{"compound": "IrCo2Ni", "system": "slab cut parallel to the (100) plane, ~10 Å thick ({100} of the parent tetragonal lattice), outermost Co replaced by Rh", "method": "GGA-PBE", "mean distance to the nearest neighbour [Å]": 2.500, "height between the outermost atoms [Å]": 8.935, "distance from a replaced site to the nearest atom of the rest of the film [Å]": 2.499}
{"compound": "Hf3S4Se2", "space_group": "Cm", "system": "sheet, 1 layer", "method": "PBE+D3(BJ)", "mean distance to the nearest neighbour [Å]": 2.564, "height between the outermost atoms [Å]": 3.077, "lattice constant a [Å]": 3.654, "lattice constant b [Å]": 18.94}
{"compound": "orthorhombic Sc4AlN5", "space_group": "#71", "system": "(010) face, d_slab = 8.9 Å", "method": "r²SCAN", "mean distance to the nearest neighbour [Å]": 2.150, "distance between the film's outermost nuclei [Å]": 6.700, "shortest distance between two atoms [Å]": 2.055}
{"compound": "CrCoCu", "space_group": "Imm2", "system": "(010) surface, 8.7 Å film", "method": "GGA-PBEsol", "remark": "doubtful", "mean distance to the nearest neighbour [Å]": 2.394, "distance between the film's outermost nuclei [Å]": 7.275, "shortest distance between two atoms [Å]": 2.322}